Calculated properties

Calculations on the point defect Rb_{Ba} in Ba2Ti6O13 (barium titanium oxide) [C2/m, monoclinic] (site fraction 1/4) with GGA-PBEsol yield a density of states within about 0.4 eV of the Fermi energy of 0.304 states/eV per atom.